Simulation summary

Ga3AlN4 (Pm) by hybrid DFT (HSE06) → calculated E_gap 3.76 eV; vs measured: Al0.25Ga0.75N (alloy): optical gap 4.2 eV (film, nanostructure, 10 K, approximate absorption edge, waveguide layer in GaN quantum dot heterostructure, photoluminescence excitation)
YSc₁₅Ge₃₂ (Cm, no. 8) by DFT (r2SCAN) → calculated density 5.74 g cm⁻³, decomposition energy (negative if stable) 26 meV/atom, E_coh per atom 4.51 eV per atom, DOS at the Fermi level 0.40 per eV per atom
SrRh₄As₁₂(310) (Im3̄, no. 204) by DFT (r2SCAN) → surface energy per unit area 0.82 J m⁻²
Hg₂Ru₂O₇ pyrochlore(211) by DFT (r2SCAN) → WF 6.13 eV